First-principles data

Mg₄Sn₃O₁₀ (P-1), temperature: 300 by Boltzmann equation in PET-MAD, on a structure that the potential relaxed and DFT didn't -> wave-like tunneling fraction of κ_L at room temperature from the Boltzmann transport equation with a machine learning potential 9.00 %, fraction of the scattering of heat-carrying phonons arising from four-phonon (4ph) processes at room temperature in a Boltzmann transport calculation with a machine learning interatomic potential (MLIP) 2.7 %, κ-weighted median phonon MFP (MLIP, BTE, 300 K) 40.8 nm, lattice contribution to the a-axis thermal conductivity at room temperature (MLFF + BTE) 7.77 W/(m K), b-axis lattice thermal conductivity at room temperature (machine-learned interatomic potential, phonon BTE) 7.22 W/(m K), MLIP-based BTE lattice thermal conductivity along c at room temperature 6.69 W/(m K)
CsKAl2O4 (Pbca), temperature: 300 by Boltzmann equation in PET-MAD, on a structure that the potential relaxed and DFT didn't -> wave-like tunneling fraction of κ_L at room temperature from the Boltzmann transport equation with a machine learning potential 50.14 %, fraction of the scattering of heat-carrying phonons arising from four-phonon (4ph) processes at room temperature in a Boltzmann transport calculation with a machine learning interatomic potential (MLIP) 11.7 %, κ-weighted median phonon MFP (MLIP, BTE, 300 K) 1.7 nm, lattice contribution to the a-axis thermal conductivity at room temperature (MLFF + BTE) 2.07 W/(m K), b-axis lattice thermal conductivity at room temperature (machine-learned interatomic potential, phonon BTE) 2.16 W/(m K), MLIP-based BTE lattice thermal conductivity along c at room temperature 2.00 W/(m K)
PbMoO₄ (P2₁/c), temperature: 300 by Boltzmann equation in PET-MAD, on a structure that the potential relaxed and DFT didn't -> wave-like tunneling fraction of κ_L at room temperature from the Boltzmann transport equation with a machine learning potential 30.50 %, fraction of the scattering of heat-carrying phonons arising from four-phonon (4ph) processes at room temperature in a Boltzmann transport calculation with a machine learning interatomic potential (MLIP) 12.3 %, κ-weighted median phonon MFP (MLIP, BTE, 300 K) 5.6 nm, lattice contribution to the a-axis thermal conductivity at room temperature (MLFF + BTE) 0.61 W/(m K), b-axis lattice thermal conductivity at room temperature (machine-learned interatomic potential, phonon BTE) 1.26 W/(m K), MLIP-based BTE lattice thermal conductivity along c at room temperature 1.07 W/(m K) [measured: PbMoO4 (I41/a): thermal conductivity 1.5 W/(m K) (along c); PbMoO4 (scheelite, I41/a): thermal conductivity 1.5 W/(m K) (single crystal, 298 K)]
Sn₂GeO₆ (P4₂/mnm), temperature: 300 by Boltzmann equation in PET-MAD, on a structure that the potential relaxed and DFT didn't -> wave-like tunneling fraction of κ_L at room temperature from the Boltzmann transport equation with a machine learning potential 1.39 %, fraction of the scattering of heat-carrying phonons arising from four-phonon (4ph) processes at room temperature in a Boltzmann transport calculation with a machine learning interatomic potential (MLIP) 3.2 %, κ-weighted median phonon MFP (MLIP, BTE, 300 K) 67.4 nm, lattice contribution to the a-axis thermal conductivity at room temperature (MLFF + BTE) 27.22 W/(m K), b-axis lattice thermal conductivity at room temperature (machine-learned interatomic potential, phonon BTE) 27.22 W/(m K), MLIP-based BTE lattice thermal conductivity along c at room temperature 29.97 W/(m K)
Li₂Mg₆O₇ (Fm-3m), temperature: 300 by Boltzmann equation in PET-MAD, on a structure that the potential relaxed and DFT didn't -> wave-like tunneling fraction of κ_L at room temperature from the Boltzmann transport equation with a machine learning potential 7.90 %, fraction of the scattering of heat-carrying phonons arising from four-phonon (4ph) processes at room temperature in a Boltzmann transport calculation with a machine learning interatomic potential (MLIP) 3.9 %, κ-weighted median phonon MFP (MLIP, BTE, 300 K) 33.0 nm, lattice contribution to the a-axis thermal conductivity at room temperature (MLFF + BTE) 8.86 W/(m K), b-axis lattice thermal conductivity at room temperature (machine-learned interatomic potential, phonon BTE) 8.86 W/(m K), MLIP-based BTE lattice thermal conductivity along c at room temperature 8.86 W/(m K)
Nd₂PdPtO₅ (P2/m), temperature: 300 by Boltzmann equation in PET-OMat, on a structure that the potential relaxed and DFT didn't -> wave-like tunneling fraction of κ_L at room temperature from the Boltzmann transport equation with a machine learning potential 4.99 %, fraction of the scattering of heat-carrying phonons arising from four-phonon (4ph) processes at room temperature in a Boltzmann transport calculation with a machine learning interatomic potential (MLIP) 6.1 %, κ-weighted median phonon MFP (MLIP, BTE, 300 K) 38.1 nm, lattice contribution to the a-axis thermal conductivity at room temperature (MLFF + BTE) 4.89 W/(m K), b-axis lattice thermal conductivity at room temperature (machine-learned interatomic potential, phonon BTE) 6.83 W/(m K), MLIP-based BTE lattice thermal conductivity along c at room temperature 5.37 W/(m K)
Mg2VSbO6 (R3), temperature: 300, grain: 50 by Boltzmann equation in PET-OMat, on a structure that the potential relaxed and DFT didn't -> wave-like tunneling fraction of κ_L at room temperature from the Boltzmann transport equation with a machine learning potential 5.76 %, fraction of the scattering of heat-carrying phonons arising from four-phonon (4ph) processes at room temperature in a Boltzmann transport calculation with a machine learning interatomic potential (MLIP) 3.7 %, κ-weighted median phonon MFP (MLIP, BTE, 300 K) 30.5 nm, lattice contribution to the a-axis thermal conductivity at room temperature (MLFF + BTE) 6.58 W/(m K), b-axis lattice thermal conductivity at room temperature (machine-learned interatomic potential, phonon BTE) 6.58 W/(m K), MLIP-based BTE lattice thermal conductivity along c at room temperature 6.82 W/(m K)
CsBaAsSe4 (Pnma), temperature: 300 by Boltzmann equation in PET-MAD, on a structure that the potential relaxed and DFT didn't -> wave-like tunneling fraction of κ_L at room temperature from the Boltzmann transport equation with a machine learning potential 36.25 %, fraction of the scattering of heat-carrying phonons arising from four-phonon (4ph) processes at room temperature in a Boltzmann transport calculation with a machine learning interatomic potential (MLIP) 17.3 %, κ-weighted median phonon MFP (MLIP, BTE, 300 K) 4.3 nm, lattice contribution to the a-axis thermal conductivity at room temperature (MLFF + BTE) 0.26 W/(m K), b-axis lattice thermal conductivity at room temperature (machine-learned interatomic potential, phonon BTE) 0.51 W/(m K), MLIP-based BTE lattice thermal conductivity along c at room temperature 0.25 W/(m K)